{"formula": "amorphous Si3N4 with 4.3 NH2 and 4.3 NH per nm²", "case": "reaction NH2* + H2S → SH* + NH3 (surface group's replacement), 1.16 nm² cell", "xc": "r²SCAN+rVV10", "remark": "not checked against measurements; includes a rearrangement after desorption; its edge-sharing tetrahedra may be unusually reactive; one patch of a glass that a learned potential made; the by-product is still bonded", "energy of desorption of the volatile reaction product [eV]": -0.29}
{"formula": "W(110) with 3.5 Br per nm² on its terrace", "case": "etch step *WBr4 + *Br → WBr5(g) (the W is an adatom, and takes Br from the terrace), 1.13 nm² cell", "xc": "r²SCAN+rVV10", "remark": "not checked against measurements; a structure isn't fully relaxed; other bonds change too; the open-shell product is less sure", "energy to desorb the gaseous product from its lowest-energy adsorbed form found [eV]": 6.53}
{"formula": "clean AlN(10-10)", "case": "etch step (*F)(*NH)AlF2 → the surface without it + AlF3(g) (AlF3 leaving; once the site has reacted with 3 HF), 0.93 nm² cell", "xc": "HSE06-D3(BJ)//r²SCAN+rVV10", "remark": "not checked against measurements", "E_des of the gaseous product [eV]": 4.11}
{"formula": "clean rutile-type GeO2(110)", "case": "etch step *Ge + *OH + HBr(g) → *Ge-Br + H2O(g) (HBr turning OH into H2O; once the site has reacted with 1 HBr), 1.07 nm² cell", "xc": "r²SCAN+rVV10", "remark": "not checked against measurements; a better way to the gas may need less; sensitive to the slab's thickness", "E_des of the gaseous product [eV]": 2.28}
{"formula": "dimerized Si0.5Ge0.5(100)-(2×1) with all dimer atoms singly capped by fluorine", "case": "etch step (*Si)SiF3 + *Ge-F → *Si-*Ge + SiF4(g), where the two that stay were already bonded before the step (SiF4 leaving, with a neighbour's F; once the site has reacted with 2 F2), at the Si that starts bonded to F at 1.56, F at 1.58, F at 1.60 and Si at 2.33 Å, whose 2.33 Å bond breaks, 1.22 nm² cell", "xc": "rev-vdW-DF2//r²SCAN+rVV10", "remark": "r2SCAN+rVV10 missed its lab check on desorption; includes a rearrangement after desorption; may include the relief of strain in an etched pit; one random arrangement of the alloy", "E_des of the gaseous product [eV]": -0.28}
{"formula": "mono-Cl-terminated Ge(100)-(2×1) (one Cl bonded to each dimer atom)", "case": "etch step (*Ge)GeCl3 + Br(g) → *Ge• + GeBrCl3(g) (Br• breaking the last Ge-Ge back bond; once the site has reacted with 2 Cl2), 1.28 nm² cell", "xc": "rev-vdW-DF2//r²SCAN+rVV10", "remark": "not checked against measurements; includes the strain of a crowded layer", "energy to desorb the gaseous product [eV]": 0.32}
{"formula": "α-quartz SiO2(10-10) with 7.6 vicinal silanols per nm²", "case": "etch step (*O)3Si(OH) + H2O(g) + H2O(g) → (*O)2Si(OH)2 + *OH + H2O(g) (H2O breaking the Si-O back bond, with a second H2O as the proton's relay), 1.31 nm² cell", "xc": "RPBE//r²SCAN+rVV10", "remark": "not checked against measurements; a better way to the gas may need less", "E_des of the gaseous product [eV]": 0.39}